Calculated properties

## HfGe [Cmcm, no. 63]
r²SCAN results
d_NN(Ge–Ge): 2.63 angstrom
closest Hf–Ge contact distance: 2.69 angstrom

## TiNbI6 [C2/m]
r2SCAN+U+rVV10 results
V/N: 37 Å3/atom

## SrInSnBi [Pmmm, no. 47]
r2SCAN+rVV10 results
abs(C_Q) for In: 125 MHz
highest ν_NQR(In): 20.1 MHz
zz component of the Sn electric-field-gradient tensor in its principal axis system: -17.9 ×10²¹ V/m²
EFG asymmetry (Sn): 0.83
zz component of the Bi electric-field-gradient tensor in its principal axis system: 49.3 ×10²¹ V/m²
EFG asymmetry (Bi): 0.49

## CsSnMoF₆ [Imma, no. 74]
HSE06 results
computed smallest direct band-gap energy E_g,dir: 3.40 eV